First-principles data

Hf13C8N3S3 in P3m1, #156, (0001) surface plane
functional: r2SCAN
surface energy: 0.0 J/m²

Ca2Cu2Ga in Immm, #71, (001) surface plane
functional: r2SCAN
surface energy: 0.8 J/m²

hexagonal Y2Co17, (10-11) surface plane
functional: r2SCAN
surface energy: 2.2 J/m²

ScZrOs2 in Fm-3m, #225, (111) surface plane
functional: r2SCAN
surface energy: 2.8 J/m²